At the DFT-PBEsol level, an antimony-for-magnesium substitution in orthorhombic magnesium silicon nitride (25% Sb) (remark: doubtful: the moment doesn't fit the electron count, so bands are partly filled on this k-mesh) shows a computed largest Eg near the Fermi energy of 1.032 eV and a computed energy gap between occupied and unoccupied states of 0.000 eV. When undoped MgSiN2 (Pna21) is measured, the band gap is 5.6 eV (X-ray emission and absorption). At the DFT-PBEsol level, the (001) face of orthorhombic platinum monosilicide (5.9 Å film) shows an electron work function of 4.73 eV. When PtSi (Pnma) is measured, the work function is 4.97 eV. At the DFT (r2SCAN) level, a neutral Al vacancy in BaAg2AlSe4 (space group I222) (32-atom cell) shows an average nearest-neighbor outward relaxation at the defect site of -0.463 Å and a largest displacement of a host atom of 0.708 Å. At the BLYP level, Mg₄La₂IrCu (space group Amm2, no. 38) shows a density of electronic states g(E) within roughly 0.4 eV on either side of the Fermi level of 0.611 states/eV per atom. According to DFT (r2SCAN), neutral titanium on the tantalum site in Ti₂TaNbC₃ (space group R3m, no. 160) (28-atom cell, from the pure elements) has a formation enthalpy of -0.52 eV. At the hybrid DFT (HSE06) level, Al substituting for Mg in MgLaNO (space group Pmc21) (1 in 8) shows a computed largest Eg near the Fermi energy of 1.719 eV and a computed energy gap between occupied and unoccupied states of 0.000 eV. According to r2SCAN+rVV10, a neutral calcium vacancy in Ca₂Nb₃O₈ (space group C2/m, no. 12) (26-atom cell) has a density of electronic states g(E) within roughly 0.4 eV on either side of the Fermi level of 0.066 states/eV per atom. According to hybrid DFT (HSE06), a freestanding sheet of Al₂S₃ (dialuminum trisulfide) has a computed largest Eg near the Fermi energy of 4.184 eV and a computed energy gap between occupied and unoccupied states of 4.184 eV. At the N12 level, Ca3TaN3 (space group Cmcm) (remark: doubtful) shows an ε∞ (isotropic average) of 15.54 and a polarization-averaged long-wavelength refractive index of 3.942. According to HSE06+D3(BJ), a scandium-for-hafnium substitution (4-fold site) in HfZrS₃Te (space group P2/m, no. 10) (1 in 4) has a computed energy gap between occupied and unoccupied states of 0.000 eV. According to DFT (r2SCAN), an indium-for-silicon substitution in VCrIrSi (space group F4̄3m, no. 216) (12.5% In) has a density of electronic states g(E) within roughly 0.4 eV on either side of the Fermi level of 0.472 states/eV per atom. According to DFT (r2SCAN), the (101̄0) face of TaW₆ (space group R3̄, no. 148) (6.8 Å film) has an E_surf of 3.73 J m⁻². According to DFT-PBEsol, a rhenium-for-titanium substitution in A15 Ti₃Ir (1 in 24) has a density of electronic states g(E) within roughly 0.4 eV on either side of the Fermi level of 1.210 states/eV per atom. At the vdW-DF2 level, MgPtIn₄ (space group I4/mcm, no. 140) (remark: doubtful: it includes the strain energy of another functional's geometry) shows an E_f of -0.10 eV atom⁻¹. According to DFT-PBEsol, Nb₃MoCu₂Al₆ (space group P3m1, no. 156) has a computed bandgap of 0.00 eV. According to DFT (r2SCAN), Ba₂Pt₃ (space group Cmce, no. 64) has a cell volume per atom of 25.2 A^3/atom. At the hybrid DFT (HSE06) level, an antimony-for-cadmium substitution in CdZn₄SeTe₄ (space group Cm, no. 8) (1 in 5) shows an energy of substitution of 2.86 eV. At the DFT (r2SCAN) level, Ta₃Nb₂C₂N₃ (space group P3m1, no. 156) shows a density of electronic states g(E) within roughly 0.4 eV on either side of the Fermi level of 0.435 states/eV per atom. According to r2SCAN+D3(BJ), a magnesium-for-silver substitution in a sheet of Ag₂TcBr₆ (1 in 8) has an electron work function of 5.92 eV. At the DFT-PBEsol level, the (100) face of ordered NaBr₀.₂I₀.₈ (space group I4/mmm, no. 139) (9.0 Å film) shows an E_surf of 0.22 J m⁻². According to DFT-PBEsol, Cs₂K₂ZnSb₂ (space group R3̄m, no. 166) has a K0 of 12 GPa. According to hybrid DFT (HSE06), neutral calcium on the ruthenium site in CaRu₂C₂ (space group I4/mmm, no. 139) (25-atom cell, from the pure elements) (remark: doubtful: it includes the strain energy of another functional's geometry) has a formation enthalpy of 2.01 eV. At the TM level, a neutral titanium vacancy (site 3 of 3) in Ti₅Ta₃C₄ (space group R3m, no. 160) (24-atom cell, from the pure elements) (remark: doubtful: it includes the strain energy of another functional's geometry) shows a formation enthalpy of 4.96 eV. According to DFT (r2SCAN), PdNiCu (space group I4mm, no. 107) has a magnetic moment of 0.28 Bohr magnetons per atom. According to hybrid DFT (HSE06), AsS2 (space group P21) has a computed largest Eg near the Fermi energy of 2.063 eV and a computed energy gap between occupied and unoccupied states of 2.063 eV. At the DFT (r2SCAN) level, the (110) face of Mn₂Ag₂AsS₆ (space group C2/m, no. 12) (5.1 Å film) (remark: not the ground state) shows an electron work function of 5.53 eV. According to GW (G0W0 from r2SCAN), ScInS₃ (space group P2₁/m, no. 11) has a computed bandgap of 3.39 eV. At the AM05 level, a carbon-for-silicon substitution in magnesium metasilicate post-perovskite (1 in 6) (remark: doubtful: it includes the strain energy of another functional's geometry) shows an energy of substitution of 7.32 eV. According to MACE-MPA-0 (machine-learned potential), a zinc-for-indium substitution in In₂CuMnS₄ (space group I4̄2m, no. 121) (1 in 8) has an energy of substitution of -1.15 eV. According to DFT (LDA), the (100) face of Hf₂IrSi₂ (space group P4/mbm, no. 127) (9.3 Å film) (remark: doubtful: it includes the strain energy of another functional's geometry) has an E_surf of 2.44 J m⁻². At the PET-OMat-S (machine-learned potential) level, Fe₂Rh₆B (space group Fm3̄m, no. 225) shows an E_f of -0.06 eV atom⁻¹. At the r2SCAN+rVV10 level, a neutral Ni-on-Pt antisite in La3Pt2NiIn3 (space group P31m) (27-atom cell, from the pure elements) shows a formation enthalpy of 1.92 eV.